CeIn3(111) slab [Pm-3m, #221]
functional: r²SCAN
remark: on (111), next to Ce and In
barrier to splitting adsorbed H2 in r2SCAN: 0.44 eV
barrier to splitting gaseous H2 in r2SCAN: 0.001 eV
energy of H2's fragments side by side in r2SCAN: -0.40 eV
transition-state energy for splitting H2 in r2SCAN: 0.00 eV

InGa2As3(010) slab [Cc, #9]
functional: r²SCAN
remark: on (010), next to As and In
barrier to splitting adsorbed H2 in r2SCAN: 0.82 eV
barrier to splitting gaseous H2 in r2SCAN: 0.765 eV
energy of H2's fragments side by side in r2SCAN: 0.04 eV
transition-state energy for splitting H2 in r2SCAN: 0.76 eV

Zr4TiN5(001) slab [I4/m, #87]
functional: r²SCAN
remark: on (001), next to Zr
barrier to splitting adsorbed H2 in r2SCAN: 0.55 eV
barrier to splitting gaseous H2 in r2SCAN: 0.43 eV
energy of H2's fragments side by side in r2SCAN: -0.33 eV
transition-state energy for splitting H2 in r2SCAN: 0.43 eV

Pu2ZnBi4(001) slab [P-4m2, #115]
functional: r²SCAN
remark: on the Pu side of (001), next to Bi and Pu
barrier to splitting adsorbed H2 in r2SCAN: 0.88 eV
barrier to splitting gaseous H2 in r2SCAN: 0.697 eV
transition-state energy for splitting H2 in r2SCAN: 0.70 eV

LaZn3As3(100) slab [Pnma, #62]
functional: r²SCAN
remark: on (100), next to As and Zn
barrier to splitting adsorbed H2 in r2SCAN: 1.00 eV
barrier to splitting gaseous H2 in r2SCAN: 0.901 eV
energy of H2's fragments side by side in r2SCAN: 0.49 eV
transition-state energy for splitting H2 in r2SCAN: 0.90 eV

CsCl-type ZrZn(110) slab
functional: r²SCAN
remark: on (110), next to Zr
barrier to splitting adsorbed H2 in r2SCAN: 0.17 eV

Zr7Co3(10-10) slab [P63mc, #186]
functional: r²SCAN
remark: on (10−10), nearest to Zr
barrier to splitting adsorbed H2 in r2SCAN: 0.03 eV
transition-state energy for splitting H2 in r2SCAN: -0.27 eV

Ni3InN [Pm-3m], (100) surface
functional: r²SCAN
remark: on the NiIn side of (100), next to Ni
barrier to splitting adsorbed H2 in r2SCAN: 0.58 eV
barrier to splitting gaseous H2 in r2SCAN: 0.25 eV
energy of H2's fragments side by side in r2SCAN: -0.82 eV
transition-state energy for splitting H2 in r2SCAN: 0.25 eV

CdIn2GeAs4 [I-42m], (102) surface
functional: r²SCAN
remark: on (102), next to As and In
barrier to splitting adsorbed H2 in r2SCAN: 0.69 eV
barrier to splitting gaseous H2 in r2SCAN: 0.638 eV
energy of H2's fragments side by side in r2SCAN: -0.08 eV
transition-state energy for splitting H2 in r2SCAN: 0.64 eV

Ba2NbVO6 [I4/mmm], (110) surface
functional: r²SCAN
remark: on the BaO side of (110), next to Ba and O
barrier to splitting adsorbed H2 in r2SCAN: 0.30 eV
barrier to splitting gaseous H2 in r2SCAN: 0.044 eV
energy of H2's fragments side by side in r2SCAN: -0.01 eV
transition-state energy for splitting H2 in r2SCAN: 0.04 eV

Ga2Ti7O6(40-1) slab [C2/m, #12]
functional: r²SCAN
remark: on (40−1), next to Ti
barrier to splitting adsorbed H2 in r2SCAN: 0.06 eV
transition-state energy for splitting H2 in r2SCAN: -0.43 eV
energy of H2's fragments side by side in r2SCAN: -1.95 eV

Nb5GaSi2(213) slab [I4/mcm, #140]
functional: r²SCAN
remark: on (213), next to Nb
barrier to splitting adsorbed H2 in r2SCAN: 0.13 eV
energy of H2's fragments side by side in r2SCAN: -1.61 eV

MgZnSi2As4(100) slab [I-4, #82]
functional: r²SCAN
remark: on (100), next to Mg and Si
barrier to splitting adsorbed H2 in r2SCAN: 0.65 eV
transition-state energy for splitting H2 in r2SCAN: 0.55 eV

La2SnAs(111) slab [Cmcm, #63]
functional: r²SCAN
remark: on (111), next to La and Sn
barrier to splitting adsorbed H2 in r2SCAN: 0.31 eV
barrier to splitting gaseous H2 in r2SCAN: 0.14 eV
energy of H2's fragments side by side in r2SCAN: -0.05 eV
transition-state energy for splitting H2 in r2SCAN: 0.14 eV

HfMoN(001) slab [P4/nmm, #129]
functional: r²SCAN
remark: on (001), next to Hf and N
barrier to splitting adsorbed H2 in r2SCAN: 0.74 eV
barrier to splitting gaseous H2 in r2SCAN: 0.564 eV
energy of H2's fragments side by side in r2SCAN: 0.49 eV
transition-state energy for splitting H2 in r2SCAN: 0.56 eV

MgZn2S3(100) slab [Cmc21, #36]
functional: r²SCAN
remark: on (100), next to S and Zn
barrier to splitting adsorbed H2 in r2SCAN: 1.20 eV
barrier to splitting gaseous H2 in r2SCAN: 1.135 eV
energy of H2's fragments side by side in r2SCAN: 0.89 eV
transition-state energy for splitting H2 in r2SCAN: 1.13 eV